Li3SbS4 (space group No. 31) was studied in rev-vdW-DF2, where its density equals 2.58 g/cm³.
Within PBE0, Li9Cr2F15 (space group Cm) is found to have a largest atomic moment of 2.41 μB, a magnetisation of 0.28 T and a lead of parallel spins over the best other order of 0.0 meV per magnetic atom.
SrTa2O6 (space group No. 123) was studied in DFT-HSE06, where its net magnetic moment equals 0.00 μB/atom.
Within isotropic Eliashberg theory in PBEsol, ordered Hf0.5Ti0.5N (space group No. 141) is found to have a superconducting temperature by isotropic Eliashberg theory of 11.6 K.
Au2Ga2Sb (space group No. 139) was studied in r2SCAN, for the best-conducting or the mean polarisation, where its energy of the lowest plasmon for the best-conducting or the mean polarisation equals 12.59 eV.
Within a learned potential, harmonic, on a structure that the potential relaxed and DFT didn't, Li2TiTeO6 (space group No. 146) is found to have a lowest optical phonon at Γ (negative if imaginary) by a learned potential of 217 cm⁻¹, a highest phonon at Γ without the LO shift by a learned potential of 852 cm⁻¹, a lowest phonon among the waves that double the cell (negative if imaginary) by a learned potential of 121 cm⁻¹, a most imaginary phonon (negative, or 0 if there is none) by a learned potential of 0 cm⁻¹, a top of the phonon spectrum by a learned potential of 932 cm⁻¹ and a mean phonon frequency by a learned potential of 417 cm⁻¹.
Within DFT-r2SCAN, Ni4Ga3Si (space group No. 146) is found to have a volume of 11.9 Å³/atom.
Ca5Au2 (space group C2/c) was studied in r2SCAN+rVV10, where its highest plasma frequency of any direction equals 3.10 eV and its difference between the highest and the lowest plasma frequency equals 0.36 eV.
Within DFT-PBEsol, Ga2SnO4 (space group Ama2) is found to have a net magnetic moment of 0.00 μB/atom.
Within DFT-PBEsol, NbIr3 (space group No. 221) is found to have a phonon-limited resistivity at 300 K along the best direction of 7.62 μΩ cm, a ratio of the highest to the lowest resistivity by direction of 1.00 and a resistivity at 300 K of a square wire 8 nm wide of 22.3 μΩ cm.
Within DFT-r2SCAN, TiCo2Ir (space group No. 123) (remark: the magnetic order is undecided) is found to have a largest atomic moment of 1.67 μB, a magnetisation of 0.64 T, a size of the spin polarisation at Fermi level of 78 % and a lead of parallel spins over the best other order of 3 meV per magnetic atom.
Within PBEsol, quasi-harmonic to first order, RbOH (space group No. 36) is found to have a mean linear thermal expansion at 300 K by PBEsol of 48.0 10⁻⁶/K and a mean Grüneisen parameter at 300 K by PBEsol of 1.93.
Within r2SCAN+rVV10, CsAu2Zn (space group No. 166) is found to have a highest plasma frequency of any direction of 5.57 eV and a difference between the highest and the lowest plasma frequency of 4.06 eV.
Ga2Al7 (space group Cmmm) was studied in PBEsol, at 300 K with vibrations, where its volume at 300 K with vibrations by PBEsol equals 16.90 Å³ per atom.
ThO2 (space group Fm-3m) was studied in DFT-r2SCAN, where its density equals 9.98 g/cm³, its energy above competing phases equals -367 meV/atom and its cohesive energy equals 8.07 eV/atom. When ThO2 (Fm-3m) is measured, the density is 9.9 g/cm³ and the cohesive energy is 8.022 eV per atom (heats of formation).
CsInS2 (space group No. 122) was studied in DFT-r2SCAN, where its formation energy equals -1.14 eV/atom.
Within DFT-r2SCAN, Rh2FeAl (space group No. 225) is found to have a largest atomic moment of 3.44 μB, a magnetisation of 0.99 T, a size of the spin polarisation at Fermi level of 77 % and a lead of parallel spins over the best other order of 39.2 meV per magnetic atom.
Within r2SCAN+D4, WSb2O6 (space group P-3) is found to have a net magnetic moment of 0.00 μB/atom.
AlSbO4 (space group No. 109) was studied in DFT-r2SCAN, where its density equals 5.76 g/cm³, its energy above competing phases equals -110 meV/atom and its cohesive energy equals 5.23 eV/atom.
Within DFT-r2SCAN, Pt6HgIn5 (space group Imm2) is found to have a computed band gap of 0.00 eV.
KGaSnO4 (space group No. 12) (temperature: 300) was studied in Boltzmann equation in r2SCAN, where its mean lattice thermal conductivity at 300 K by the Boltzmann equation in r2SCAN equals 5.45 W/(m K), its lattice thermal conductivity in r2SCAN at 300 K in the worst direction equals 2.20 W/(m K), its ratio of the lattice thermal conductivity in r2SCAN at 300 K in the best direction to that in the worst equals 3.3, its mean width of the phonons, as a share of their frequency, in r2SCAN at 300 K equals 2.4 % and its share of the lattice thermal conductivity that is tunnelling between modes at 300 K by the Boltzmann equation in r2SCAN equals 7 %.
cubic perovskite TlMnCl3 (space group No. 221) was studied in r2SCAN+rVV10, where its hole mass in the heaviest direction equals 2.56 mₑ, its holes' distance to the next band at their edge equals 0.00 eV, its electrons' least distance to the next band, among the states near their edge equals 0.14 eV and its holes' least distance to the next band, among the states near their edge equals 0.00 eV.
Within DFT-r2SCAN, HgIn (space group No. 187) is found to have a formation energy of 0.01 eV/atom.
Within r2SCAN, averaged at 300 K, Ba2MnZnSb2F2 (space group No. 115) is found to have a mean hole mass of 0.93 mₑ.